DFT results

α-quartz SiO₂(101̄0) with 7.6 vicinal ≡Si-OH per nm², C atom (in C2H6Al; bonded to 3 H and Al; one of 2 alike) of the adsorbed product of the step O-H* + AlMe3 → O-AlMe2* + CH4, surface coverage 0.76 nm⁻² / r2SCAN ΔSCF on r2SCAN+rVV10 geometries (remark: not checked against measurements; the product may have lower forms) / C 1s photoelectron binding-energy shift ΔEb, taking C bonded to 3 H and Al in gaseous (CH3)3Al as zero -0.89 eV / initial-state contribution to ΔEB(C 1s), referenced to the C site with one Al and 3 H neighbors in Al(CH3)3(g) -0.25 eV / final-state part of the C 1s binding-energy shift vs. C bonded to 3 H and Al in gas-phase TMA -0.64 eV
amorphous Al₂O₃ with 7.2 OH groups/nm², C atom (in a molecule with no bond to the surface; bonded to H, 2 C and Ru; C-C 1.44 to 1.52 Å, C-Ru 2.15 Å; one of 4 alike) of intact adsorbed (benzene)(1,3-cyclohexadiene)ruthenium, surface coverage 0.90 nm⁻² / HSE06 ΔSCF on r2SCAN+rVV10 geometries (remark: not checked against measurements; one small patch, and a learned potential made the glass; the surface is metastable, as it has a lower form) / core-level C 1s binding-energy shift (relative to C bonded to H, 2 C and Ru in gaseous Ru(C6H6)(chd), a mean over 4 such atoms) -0.83 eV
hydroxylated (1̄11) surface of monoclinic ZrO₂ with 4.5 bridging OH groups per nm², C atom (bonded to 2 H, O and C; one of 4 alike) of intact adsorbed Si(OEt)4, surface coverage 0.75 nm⁻² / PBEsol ΔSCF on r2SCAN+rVV10 geometries (remark: not checked against measurements; a bond of the surface opens) / C 1s XPS binding-energy shift from gaseous TEOS C bonded to 2 H, O and C -0.64 eV
aminated m-HfO₂(001) surface with bridging NH₂ and bridging OH coverages of 3.8 and 3.8 nm⁻², respectively, C atom (bonded to 3 H and O) of intact adsorbed MeOH, surface coverage 0.95 nm⁻² / r2SCAN ΔSCF on r2SCAN+rVV10 geometries (remark: not checked against measurements; the surface is metastable, as it has a lower form) / C 1s ΔBE vs. C bonded to 3 H and O in MeOH gas -0.69 eV / initial-state part of the C 1s shift (relative to C bonded to 3 H and O in gaseous MeOH) 0.72 eV / final-state (screening) part of the C 1s shift (relative to C bonded to 3 H and O in gaseous MeOH) -1.41 eV
(0001) surface of β-Si₃N₄ with NH₂ and NH coverages of 6.0 and 6.0 nm⁻², C atom (in a molecule with no bond to the surface; bonded to N and 2 C; C-N 1.37 Å, C-C 1.40 to 1.41 Å) of intact adsorbed benzotriazole, surface coverage 0.67 nm⁻² / r2SCAN ΔSCF on r2SCAN+rVV10 geometries (remark: not checked against measurements) / core-level C 1s binding-energy shift (relative to C bonded to N and 2 C in gaseous benzotriazole, 1.38, 1.40 and 1.41 Å from its heavy neighbours) -1.57 eV / initial-state part of the C 1s shift (relative to C bonded to N and 2 C in gaseous benzotriazole, 1.38, 1.40 and 1.41 Å from its heavy neighbours) -0.70 eV / final-state (screening) part of the C 1s shift (relative to C bonded to N and 2 C in gaseous benzotriazole, 1.38, 1.40 and 1.41 Å from its heavy neighbours) -0.87 eV